Computed values

Si, Pt$_{\mathrm{Si}}$-Te$_{\mathrm{Si}}$ complex, most stable geometry for each charge state | hybrid DFT (HSE06) (remark: the spin is unsure) | (+1/0) thermodynamic transition level above the valence band edge: 0.63 eV | d(E$_{T}$ − E$_{V}$)/dp, +1/0 level: -2 meV/GPa | ∂(E$_{CBM}$ − ε(+1/0))/∂P: -15 meV/GPa
alpha-Al2O3 in R-3c, N on O's site, net spin 1 μB at charge 0 and 0 μB at charge -1 | DD-r²SCAN | (0/−1) thermodynamic transition level above the valence band edge: 4.12 eV | (0/−1) thermodynamic transition level below the conduction band edge: 6.03 eV
ZnO, Ga$_{\mathrm{Zn}}$-Vac$_{\mathrm{O}}$ complex, N↑ − N↓ equivalent to 0 μB at q = +3 and 1 μB at q = +2, higher-lying local minimum at q = +2 | hybrid DFT (HSE06) (remark: one charge is never the lowest (negative U); the pair isn't bound at some charges) | (+3/+2) thermodynamic transition level above the valence band edge: 1.81 eV | (+3/+2) thermodynamic transition level below the conduction band edge: 0.74 eV
AlN, Hf$_{\mathrm{Al}}$-Y$_{\mathrm{Al}}$ complex, most stable geometry for each charge state | DFT (r2SCAN) (remark: its two charges lie on unlike sites or axes; not checked against measurements) | (+1/0) thermodynamic transition level above the valence band edge: 3.94 eV | d(E$_{T}$ − E$_{V}$)/dp, +1/0 level: 12 meV/GPa | ∂(E$_{CBM}$ − ε(+1/0))/∂P: 30 meV/GPa
4H-SiC, vanadium atom occupying a Si lattice site neighboring a C vacancy defect, on the hexagonal site of C and the quasi-cubic site of Si, magnetic moment 0 μB at charge -1 and 1 μB at charge -2, metastable configuration at charge -1 | DD-r²SCAN (remark: may be a broken-symmetry spin state) | (−1/−2) thermodynamic transition level above the valence band edge: 2.42 eV | (−1/−2) thermodynamic transition level below the conduction band edge: 1.08 eV
rhombohedral LaAlO$_{3}$ in R$\bar{3}$c, In$_{\mathrm{La}}$ defect | r²SCAN with HSE06 band edges (remark: r2SCAN misplaces the host's 4f levels; the host's gap may be too narrow) | (0/−2) thermodynamic transition level above the valence band edge: 3.58 eV | (0/−2) thermodynamic transition level below the conduction band edge: 1.74 eV
zinc-blende AlP in F-43m, Sr on Al's site | r²SCAN with HSE06 band edges + a polaron self-interaction correction (remark: may be too deep; this method missed its lab check) | (0/−1) thermodynamic transition level above the valence band edge: 1.07 eV | (0/−1) thermodynamic transition level below the conduction band edge: 1.21 eV
substitutional Nb on the Pt site in freestanding 1T-PtS$_{2}$ monolayer | hybrid DFT (HSE06) (remark: a charge is only barely stable; such values missed their lab check) | (0/−1) thermodynamic transition level above the valence band edge: 2.55 eV | (0/−1) thermodynamic transition level below the conduction band edge: 0.14 eV | (0/-1) charge transition level relative to the vacuum level: -4.47 eV
single Ti adatom on 2% biaxially tensile-strained freestanding monolayer 2H-WSe$_{2}$ | rev-vdW-DF2 (remark: such values missed their lab check) | (+2/+1) thermodynamic transition level above the valence band edge: -0.26 eV | (+2/+1) thermodynamic transition level below the conduction band edge: 1.63 eV | (+2/+1) charge transition level relative to the vacuum level: -5.67 eV | (+1/0) thermodynamic transition level above the valence band edge: -0.53 eV | (+1/0) thermodynamic transition level below the conduction band edge: 1.89 eV | (+1/0) charge transition level relative to the vacuum level: -5.93 eV
luzonite-type Ga$_{3}$AlAs$_{4}$, Re$_{\mathrm{Al}}$ defect, atomically ordered alloy | G0W0@r²SCAN + r²SCAN relaxation energies (remark: spin-orbit coupling matters here, and is left out; less sure for a partly filled d or f shell; a charge may not be stable; not converged with the cell's size; not checked against measurements) | (0/−1) thermodynamic transition level above the valence band edge: 1.76 eV
2H-MoSe2 in P63/mmc, Au on Mo's site | hybrid DFT (HSE06) (remark: spin-orbit coupling matters here, and is left out; less sure for a partly filled d or f shell) | (+1/0) thermodynamic transition level above the valence band edge: 0.24 eV | (+1/0) thermodynamic transition level below the conduction band edge: 1.18 eV | (0/−1) thermodynamic transition level above the valence band edge: 0.63 eV | (0/−1) thermodynamic transition level below the conduction band edge: 0.78 eV
monoclinic HfO2 in P21/c, Mg on Hf's site next to Nb on Hf's site, in its lowest form at each charge | hybrid DFT (HSE06) (remark: the pair may not be bound; its two charges lie on unlike sites or axes; not checked against measurements) | (−2/−3) thermodynamic transition level above the valence band edge: 5.03 eV | d(E$_{T}$ − E$_{V}$)/dp, -2/-3 level: 27 meV/GPa | ∂(E$_{CBM}$ − ε(-2/-3))/∂P: -27 meV/GPa
Mg3CdTe4 in P-43m, interstitial Ta, an ordered alloy | r²SCAN+rVV10 with HSE06 band edges (remark: a lower state may be missing; spin-orbit coupling matters here, and is left out; less sure for a partly filled d or f shell; the host's gap may be too narrow) | (+2/+1) thermodynamic transition level above the valence band edge: 1.80 eV | (+2/+1) thermodynamic transition level below the conduction band edge: 0.96 eV
GaAl$_{7}$N$_{8}$ in Cm, Re$_{\mathrm{Al}}$ defect, alloy with ordered site occupancy, 4b crystallographic site with 4 adjacent nitrogen atoms, 1.89 Å away on average | G0W0@r²SCAN + r²SCAN relaxation energies (remark: spin-orbit coupling matters here, and is left out; less sure for a partly filled d or f shell; a charge may not be stable; an unsure finite-size correction; the host's gap may be too narrow; not converged with the cell's size; not checked against measurements) | (+4/+3) thermodynamic transition level above the valence band edge: 0.23 eV
rutile TiO$_{2}$, Rh$_{\mathrm{Ti}}$ defect, magnetic moment 2 μB in charge state +1 and 1 μB in charge state 0, metastable configuration in charge states +1 and 0 | DD-r²SCAN (remark: depends on the cell's size) | (+1/0) thermodynamic transition level above the valence band edge: 0.91 eV | (+1/0) thermodynamic transition level below the conduction band edge: 2.57 eV
C in Fd-3m, N on C's site next to S on C's site, in its lowest form at each charge | DFT (r2SCAN) | (+2/+1) thermodynamic transition level above the valence band edge: 0.21 eV | d(E$_{T}$ − E$_{V}$)/dp, +2/+1 level: 3 meV/GPa | ∂(E$_{CBM}$ − ε(+2/+1))/∂P: 2 meV/GPa